According to GFN1-xTB (tight binding), Be4Se3O (P-43m) has a Debye temperature ΘD from the average sound velocity of 537.8 K.
At the HSEsol level, V2MoAu (P4/mmm) shows a Debye temperature ΘD from the average sound velocity of 333.7 K.